DFT results

| compound | symmetry | case | theory | remark | result |
|---|---|---|---|---|---|
| Al3P2As | No. 156 | - | r2SCAN | - | m_h* (harmonic average over directions) 0.335 m₀; isotropic shear modulus μ (Hill approximation) 49.36 GPa; isotropic Young's modulus in the Voigt–Reuss–Hill (VRH) scheme 124.2 GPa; C11 160.5 GPa; C12 52.92 GPa |
| tungsten triselenide | No. 130 | biaxially strained by -1.5% in the (001) plane | optB88-vdW | - | m_h* (harmonic average over directions) 2.519 m₀; strain energy 5.633 meV/atom; average of the two in-plane principal stresses (tension taken as positive) -2.042 GPa |
| Hf3Si5C8 | P-4 | - | rSCAN | - | m_h* (harmonic average over directions) 0.885 m₀ |
| Ge4SSe2Te | No. 6 | under uniaxial strain of +3% in the [010] direction | rev-vdW-DF2 | - | m_h* (harmonic average over directions) 0.318 m₀; strain energy 3.198 meV/atom; applied uniaxial stress (σ > 0 for tension) 1.420 GPa |
| Pb2SSe | P4/nmm | +1.5% biaxial strain in the (001) plane, other dimensions held | r2SCAN | - | m_h* (harmonic average over directions) 0.162 m₀; strain energy 5.458 meV/atom; average of the two in-plane principal stresses (tension taken as positive) 2.035 GPa |
| ZnMg2O3 | No. 71 | biaxially strained by +4.5% in the (001) plane | PBE | doubtful | m_h* (harmonic average over directions) 2.433 m₀ |
| PbCdO2 | - | free-standing 2D crystal | PBE | - | m_h* (harmonic average over directions) 0.592 m₀ |
| NbCu3Se2S2 | No. 35 | biaxially strained by -0.5% in the (001) plane | r2SCAN | - | m_h* (harmonic average over directions) 0.685 m₀; strain energy 0.450 meV/atom; average of the two in-plane principal stresses (tension taken as positive) -0.523 GPa |
| Zr3TiS8 | Pmm2 | - | PBE | - | m_h* (harmonic average over directions) 0.388 m₀ |
| CdCsF2I | No. 47 | cell parameters taken from CsPbF2I | PBE | doubtful | m_h* (harmonic average over directions) 1.520 m₀ |
| Pb6SSe2Te3 | No. 5 | biaxially strained by +1.6% in the (100) plane | PBE | - | m_h* (harmonic average over directions) 0.170 m₀; strain energy 2.155 meV/atom; average of the two in-plane principal stresses (tension taken as positive) 0.671 GPa |
| SnSi7C8 | No. 160 | biaxially strained by +0.5% in the (0001) plane | PBE | - | m_h* (harmonic average over directions) 0.624 m₀; strain energy 0.861 meV/atom; average of the two in-plane principal stresses (tension taken as positive) 2.532 GPa |
| h-boron nitride | - | biaxially strained by +0.5% in the (0001) plane | non-SCC DFTB+LJ (tight binding) | doubtful | m_h* (harmonic average over directions) 0.971 m₀ |
| NbTaY2O8 | No. 30 | - | LDA | - | m_h* (harmonic average over directions) 2.751 m₀ |
| BiAgCl4 | - | free-standing 2D crystal, cell parameters taken from NaBiCl4 | RPBE+D3 | doubtful | m_h* (harmonic average over directions) 1.449 m₀ |
| ZnCd5SSe5 | No. 6 | - | PBE | - | m_h* (harmonic average over directions) 0.170 m₀ |